DFT results

We ran r2SCAN on TiTaReAg (P4/nmm) and found that its volume is 16.3 Å³ per atom.